{"compound": "first transition state in the aqueous cleavage of the Si-As bond of SiH2(OH)-AsH2 (a cluster model of arsenic-doped silicon) by HF2⁻ with NH4⁺", "system": "3 further explicit waters, etchant at 1 mol/L, its parts already together, associative path; at this point: Si-F forms and H transfer", "method": "ωB97M-V/SMD//B3LYP-D4", "WBI(Si–As_leaving)": 0.85, "q_IAO(central Si) [e]": 1.03, "charge of the departing As atom in the intrinsic atomic orbital basis [e]": -0.20, "Wiberg bond index of the forming Si–F bond": 0.20}